Calculated properties

With r2SCAN meta-GGA, we obtain for rhombohedral LaAu5Sb2 (#146) a net spin moment of 0.00 μB/atom.
Calculations on orthorhombic AgSrScSe3 (#63) with r2SCAN+rVV10 yield a net spin moment of 0.00 μB/atom.
With r2SCAN meta-GGA, we obtain for tetragonal BaSe3 (#113) a net spin moment of 0.00 μB/atom.
Calculations on monoclinic RbNa(N3)2 (#12) with r2SCAN meta-GGA yield a net spin moment of 0.00 μB/atom.
Calculations on MgBeF4 (I41/amd) with HSE06 hybrid DFT yield a net spin moment of 0.00 μB/atom.
Calculations on orthorhombic VMn6Ir6 (#65) with r2SCAN meta-GGA (remark: the magnetic order is undecided) yield a net spin moment of 0.00 μB/atom.
With r2SCAN meta-GGA, we obtain for monoclinic Na2PdF4 (#14) a net spin moment of 0.00 μB/atom.
With r2SCAN meta-GGA, we obtain for monoclinic CsIn2SbO6 (#12) a net spin moment of 0.00 μB/atom.
With PBE+U, we obtain for hexagonal perovskite BaNiO3 a net spin moment of 0.00 μB/atom.
With r2SCAN meta-GGA, we obtain for orthorhombic Ge3VO8 (#65) a net spin moment of 0.00 μB/atom.
Calculations on tetragonal ThSnTe (#139) with DFT (PBE) yield a net spin moment of 0.00 μB/atom.
Calculations on tetragonal Zn5TeSe4 (#119) with r2SCAN meta-GGA yield a net spin moment of 0.00 μB/atom.
Calculations on monoclinic Sr4Ni3C5 (#12) with r2SCAN meta-GGA yield a net spin moment of 0.00 μB/atom.
Calculations on Ba3Mn2O8 (R-3m) with DFT (PBE) yield a net spin moment of 0.00 μB/atom.
With r2SCAN+rVV10, we obtain for monoclinic HfTeSe (#8) a net spin moment of 0.00 μB/atom.
With r2SCAN meta-GGA, we obtain for hexagonal ScAuGe (#186) a net spin moment of 0.00 μB/atom.
With r2SCAN+rVV10, we obtain for orthorhombic HfSCl (#59) a net spin moment of 0.00 μB/atom.
With r2SCAN+U, we obtain for BaLaFe2O6 (P4/mmm) (remark: the magnetic order is undecided) a net spin moment of 0.90 μB/atom.
With r2SCAN meta-GGA, we obtain for CsH4F5 (I-4) a net spin moment of 0.00 μB/atom.
Calculations on tetragonal Ca2EuPbO (#123) with r2SCAN+rVV10 yield a net spin moment of 0.00 μB/atom.
Calculations on cubic Cd3As2 (#224) with r2SCAN+rVV10 yield a net spin moment of 0.00 μB/atom.
Calculations on hexagonal ZrTlB (#187) with r2SCAN meta-GGA yield a net spin moment of 0.00 μB/atom.
Calculations on monoclinic KTeO2F (#8) with r2SCAN meta-GGA yield a net spin moment of 0.00 μB/atom.
With r2SCAN meta-GGA, we obtain for orthorhombic RaLaMn2O5 (#26) a net spin moment of 0.00 μB/atom.